Simulation summary

GeS2 (amorphous), one CH4 molecule, at one cell's lowest site, centred 3.77 Å from the nearest atom of the undisturbed glass, closest contact H to S 3.24 Å, at rest; r²SCAN+rVV10 (remark: a learned potential made the glass); 7th highest harmonic frequency from the guest-only partial Hessian: 1310 cm⁻¹; 8th highest harmonic frequency from the guest-only partial Hessian: 1300 cm⁻¹; 9th highest harmonic frequency from the guest-only partial Hessian: 1300 cm⁻¹; 10th highest harmonic frequency from the guest-only partial Hessian: 120 cm⁻¹; 11th highest harmonic frequency from the guest-only partial Hessian: 90 cm⁻¹